Calculations on Ga5InN6 (space group P3m1) (-1% biaxial strain in the (0001) plane) with r2SCAN+rVV10 yield a harmonic average of the effective mass of holes over crystal directions of 0.603 mₑ, a total energy per atom referenced to zero strain of 3.038 meV atom⁻¹ and an average in-plane stress (tensile positive) of -4.141 GPa.